Simulation summary

V_O near the a-ZrO₂/a-Al₂O₃ interface, 5.2 Å into the a-Al₂O₃ from interface 1 by DFT (r2SCAN) (remark: one site in one model; a nearby site is lower; a lower state of another sort isn't counted; a lower structure may be missing; the same calculation in HSE06 missed its lab check) → (+2/0) charge transition level above the a-ZrO₂ VBM 1.83 eV